First-principles data

PBEsol gives a neutral Al interstitial in BaZnAl3 (I4mm) (45-atom cell) a density of states within about 0.4 eV of the Fermi level of 0.324 states/eV per atom.
PBEsol predicts that Al at the Fe position (Al_Fe) in ZnAuFe (P4/nmm, no. 129) (on 1 of 8 sublattice sites) has a density of states within about 0.4 eV of the Fermi level of 0.513 states/eV per atom, a spin polarisation near the Fermi level of -22.92 %, a net spin moment of the cell of 15.17 μB and a largest spin moment on one atom of 2.330 μB.
optB88-vdW gives PtZr2Ge2 (P4/mbm, no. 127) (remark: doubtful: the average over energy may be far from the value at the Fermi level itself, and can even change the other way) a density of states within about 0.4 eV of the Fermi level of 0.492 states/eV per atom.
PBEsol gives In at the Al position (In_Al) (8-fold site) in Al2Co2Ir2MnHf (P-4m2, no. 115) (on 1 of 8 sublattice sites) a density of states within about 0.4 eV of the Fermi level of 0.307 states/eV per atom, a spin polarisation near the Fermi level of 47.98 %, a net spin moment of the cell of 20.01 μB and a largest spin moment on one atom of 3.153 μB.